First-principles data

* ZrSi2 (Cmcm), interstitial N next to a vacancy of Si, vacancy on the 4c Si site whose nearest neighbor is Si at 2.39 Å, in a hole beside the vacant site: r2SCAN + defect scattering theory (remark: not checked against measurements) direction-averaged residual resistivity per atomic percent in the dilute limit 61.2 μΩ cm per at.%, residual resistivity increase per at.% of defects along [100], dilute limit 40.5 μΩ cm per at.%, b-axis residual resistivity per atomic percent in the dilute limit 102 μΩ cm per at.%, c-axis residual resistivity per atomic percent in the dilute limit 41.1 μΩ cm per at.%
* hexagonal BN, antisite B on the N sublattice complexed with a substitutional Si impurity at the B site, at the measured lattice, charge 0, spin 1/2, about Cs symmetry, nucleus: B with 2 B at 1.61 Å and 1 Si at 1.76 Å, part of the defect and with the most spin: HSE06 hybrid DFT (remark: in a test radical the isotropic part was over 25% off the all-electron value) smallest-magnitude principal value of the ¹¹B hyperfine tensor 219 MHz, intermediate-magnitude principal value of the ¹¹B hyperfine tensor 220 MHz, largest-magnitude principal value of the ¹¹B hyperfine tensor 288 MHz, core contribution to A_iso(¹¹B) -23.6 MHz
* zinc-blende Si₀.₅Ge₀.₅, interstitial F atom complexed with an interstitial O atom, an ordered alloy, charge +1, Cs symmetry, local vibrational mode: the 3rd highest of 5, mainly a stretch of Ge-O: HSE06 at r2SCAN's lattice harmonic vibrational frequency (64-site supercell, single k-point) 582 cm-1
* MoOCl₄ adsorbed on Si(111)-(1×1)-H with monolayer H termination of the top Si atoms, coverage 0.87 per nm², intact: r2SCAN+rVV10 (remark: the gap nearly closes, so it's sensitive to the cell and method) shortest nonbonded Mo···H distance between adsorbate Mo and surface H 2.72 Å, largest Mo-Cl bond length change upon adsorption 0.027 Å, largest Mo-O bond length change upon adsorption -0.003 Å
* gaseous InH2(hmds), name: (bis(trimethylsilyl)amido)dihydridoindium: binary-encounter-Bethe (BEB) theory on G0W0 levels//ωB97X-D3(BJ) (remark: not checked against measurements) total electron-impact ionization cross section at 70 eV 33.7 Å², total electron-impact ionization cross section at 100 eV 32.3 Å², total electron-impact ionization cross section at 200 eV 25.3 Å², total electron-impact ionization cross section at 500 eV 14.7 Å², total electron-impact ionization cross section at 1000 eV 8.91 Å²
* N-covered Mo(211) at a coverage of 1.0 N atoms/nm², starting from the clean surface, reaction 1/2 N2(g) → N(surface), 0.97 nm² cell: RPBE//r2SCAN+rVV10 (remark: r2SCAN+rVV10 missed its lab check; r2SCAN+rVV10's magnetism here may be an artefact) mean differential reaction energy over the range from zero to this coverage -1.02 eV
* reaction Ni(EtCp)2* → Ni(cyclo[C(CHCH3)CHCHCHCH])(EtCp)* + H* on Al/Ni-terminated NiAl(110) precovered with 2.4 (EtCp) per nm², 1.64 nm² cell: RPBE//rev-vdW-DF2 (remark: the barrier may be too high, as the path starts above the reactants' lowest state; the layer rearranges into a higher form than its reference, and a lower one may exist; the search may have missed a lower arrangement of the layer) TS energy vs. gas-phase reactant 3.39 eV, ETS(covered) − ETS(clean), both relative to the gas phase 1.99 eV
* monoclinic Ga₂O₃, substitutional Cl impurity at the O site complexed with a substitutional Li impurity at the Ga site, charge 0, spin 1/2, on the Ga site with 4 O at a mean 1.84 Å and the O site with 3 Ga at a mean 1.91 Å, about C1 symmetry, nucleus: Ga with 4 O at 1.83 to 1.86 Å, 3.22 Å from the atom with the most spin: HSE06 hybrid DFT Voronoi spin population of the atom -0.003 electrons, atomic s spin population ρs (PAW sphere) -0.001 electrons, integrated p spin density inside the atomic PAW sphere -0.002 electrons, atomic d spin population ρd (PAW sphere) 0.001 electrons
* alpha-Al₂O₃ (R3̄c), substitutional Ca impurity at the Al site complexed with an interstitial H atom, charge +1, spin 1/2, about C1 symmetry, nucleus: O with 3 Al at 1.85 to 1.94 Å, 1 Ca at 2.08 Å and 1 O at 2.10 Å, 2.1 Å from the atom with the most spin: HSE06 hybrid DFT ¹⁷O A-tensor eigenvalue of smallest magnitude -17.0 MHz, intermediate-magnitude principal value of the ¹⁷O hyperfine tensor -17.5 MHz, oxygen-17 hyperfine interaction tensor eigenvalue farthest from zero -208 MHz, core-polarisation term of the isotropic ¹⁷O HFCC 52.7 MHz
* the reaction Ti(N(CH3)2)2Cl2* → Ti(CH3NCH2)(N(CH3)2)Cl2* + H* on Si-terminated C54-TiSi2(111) precovered with 7.3 CH3 per nm², 1.36 nm² cell: harmonic transition-state theory on rev-vdW-DF2 (remark: this method missed its lab check on clean surfaces' barriers; the surface itself rearranges; the layer rearranges into a lower form than its reference; an adsorbed state may be short-lived; the layer has a lower arrangement that the search missed; counts from the reactant's rearranged layer; may include a further rebuilding of the surface; may be too fast, as any rise to the separated fragments isn't counted) base-10 logarithm of the forward reaction rate constant in s⁻¹ at 200 °C -2.0, base-10 logarithm of the forward reaction rate constant in s⁻¹ at 300 °C 0.5, base-10 logarithm of the forward reaction rate constant in s⁻¹ at 400 °C 2.3
* clean monoclinic HfO₂(001), ordered monolayer of the carboxylic acid C12H24O3 (R-COOH → RCOO* + H*, R = 11-hydroxyundecyl, H* on a surface anion): BEEF-vdW on rev-vdW-DF2 geometries (remark: not checked against measurements; the surface may rebuild to a lower form; a small difference, which magnifies errors; at one density or more, includes a rearrangement of the surface) reaction energy ΔEr per molecule inserted into the monolayer (from 2.53 to 3.79 molecules/nm², negative if downhill) -1.9 eV
* interstitial H near the interface of pseudomorphic Si on Si0.75Ge0.25(001), 6.8 Å into the Si from interface 1, bonded to 2 Si at charge +1, bonded to 1 Si at charge -1: r2SCAN meta-GGA (remark: one site in one model; its depth differs with its charge; the same calculation in HSE06 missed its lab check) U_eff = E(q+1) + E(q−1) − 2E(q) at q = 0 -0.07 eV